Calculated properties

r2SCAN with HSE06 band edges run on alpha-Ga2O3 (space group R-3c, rhombohedral), Cu_{i}, Δμi = 0 for all elements, relative to the elemental phases (remark: a lower state may be missing; not checked against measurements) finished: E_form (EF at midgap) = 2.36 eV, favoured charge state with the Fermi energy at the middle of the band gap = 2 e
rev-vdW-DF2 with HSE06 band edges run on rutile (TiO2), Mo_{Ti}, Δμi = 0 for all elements, relative to the elemental phases (remark: not checked against measurements) finished: E_form (EF at midgap) = 2.54 eV, favoured charge state with the Fermi energy at the middle of the band gap = 2 e
rev-vdW-DF2 with HSE06 band edges run on rutile SnO2 (space group P42/mnm, tetragonal), Bi_{Sn}, Δμi = 0 for all elements, relative to the elemental phases (remark: not checked against measurements) finished: E_form (EF at midgap) = 2.20 eV, favoured charge state with the Fermi energy at the middle of the band gap = 1 e
r2SCAN with HSE06 band edges run on zircon-type ZrSiO4, Sc_{Zr}, Δμi = 0 for all elements, relative to the elemental phases (remark: not checked against measurements) finished: E_form (EF at midgap) = 0.90 eV, favoured charge state with the Fermi energy at the middle of the band gap = -1 e
HSE06 hybrid DFT run on cubic ordered In0.75Al0.25As (space group P-43m, cubic), Ru_{i}, ordered alloy, chemical potentials referenced to the elemental phases (remark: a lower state may be missing; a hybrid suits this metal reservoir poorly; not checked against measurements) finished: E_form (EF at midgap) = 2.29 eV, favoured charge state with the Fermi energy at the middle of the band gap = 1 e, defect formation energy ΔHD,q (q = +2, EF = EV) = 1.48 eV, defect formation energy ΔHD,q (q = +1, EF = EV) = 1.78 eV, defect formation energy ΔHD,q (q = 0, EF = EV) = 2.45 eV
rev-vdW-DF2 with HSE06 band edges run on fluorite CaF2, B_{Ca}, Δμi = 0 for all elements, relative to the elemental phases (remark: not checked against measurements) finished: E_form (EF at midgap) = 5.51 eV, favoured charge state with the Fermi energy at the middle of the band gap = 1 e
r2SCAN+rVV10 with HSE06 band edges run on 3R-MoS2, La_{Mo}, Δμi = 0 for all elements, relative to the elemental phases (remark: not checked against measurements) finished: E_form (EF at midgap) = 2.11 eV, favoured charge state with the Fermi energy at the middle of the band gap = -1 e
rev-vdW-DF2 with HSE06 band edges run on diamond cubic Si (space group Fd-3m, cubic), Gd_{Si}, Δμi = 0 for all elements, relative to the elemental phases (remark: not converged with the cell's size; the guest's 4f shell is frozen; not checked against measurements) finished: E_form (EF at midgap) = 2.32 eV, favoured charge state with the Fermi energy at the middle of the band gap = 0.00 e
r2SCAN with HSE06 band edges run on rhombohedral ordered PbZr0.5Ti0.5O3 (space group R3m, rhombohedral), Nb_{Ti}, Δμi = 0 for all elements, relative to the elemental phases (remark: not checked against measurements) finished: E_form (EF at midgap) = 0.42 eV, favoured charge state with the Fermi energy at the middle of the band gap = 1 e
rev-vdW-DF2 with HSE06 band edges run on wurtzite ZnO (space group P63mc), Y on Zn's site, with the pure elements as reservoirs (remark: not checked against measurements) finished: E_form (EF at midgap) = -4.79 eV, favoured charge state with the Fermi energy at the middle of the band gap = 1 e
rev-vdW-DF2 with HSE06 band edges run on sapphire (Al2O3), Si_{Al}, Δμi = 0 for all elements, relative to the elemental phases (remark: not checked against measurements) finished: E_form (EF at midgap) = 1.90 eV, favoured charge state with the Fermi energy at the middle of the band gap = 1 e
rev-vdW-DF2 with HSE06 band edges run on 1T-HfS2 (space group P-3m1, trigonal), Na_{i}, Δμi = 0 for all elements, relative to the elemental phases (remark: a lower state may be missing; not checked against measurements) finished: E_form (EF at midgap) = -1.76 eV, favoured charge state with the Fermi energy at the middle of the band gap = 1 e